Computed values

According to ωB97X-D3(BJ), the product complex of the gas-phase protolysis RuOF4 + (CH3)2NNH2 → RuO(CH3N(CH3)NH)F3 + HF (singlet spin state) has a H–F distance (bond formed in the reaction) of 0.96 Å and a Mayer bond order of the new H–F bond made by the reaction of 0.87.